First-principles data

| Compound | System | Theory | Remark | ⁶⁷Zn C_Q [MHz] |
|---|---|---|---|---|
| amorphous InGaZnO4 quenched at 3 K/ps | Zn atom (bonded to 4 O at 1.96 to 2.13 Å), defect-free quenched configuration #3 | LAK on r²SCAN geometries | such values missed their lab check; a learned potential made the glass | 27.1 |